Computed values

Formula, Case, Functional, Remark, Size of the quadrupole coupling C_Q of ¹⁷O (mean over 28 sites) [MHz], Size of the quadrupole coupling C_Q of ¹⁷O (lowest of 28 sites) [MHz], Size of the quadrupole coupling C_Q of ¹⁷O (highest of 28 sites) [MHz], Scatter (1σ) of the size of the quadrupole coupling C_Q of ¹⁷O (over 28 sites) [MHz], Size of the quadrupole coupling C_Q of ¹⁷O (mean over the 3 sites where it's bonded to 1 Ga and 1 Zn) [MHz], Size of the quadrupole coupling C_Q of ¹⁷O (mean over the 3 sites where it's bonded to 2 In and 1 Zn) [MHz]
amorphous InGaZnO4 (cooled at 3 K/ps), hydroxyl's O at interstitial H (charge -1; with two electrons trapped on metals), LAK on r²SCAN geometries, such values missed their lab check; a learned potential made the glass; some sites may ionize in a larger cell; some sites aren't minima in HSE06; most sites include a lasting rearrangement of the glass; most sites are probably less stable than at charge +1, 5.71, 3.33, 7.85, 1.12, 6.31, 4.77